* BaSc2Si2O8 (P-3c1, No. 165): DFT-PBE volume 17.1 Å³/atom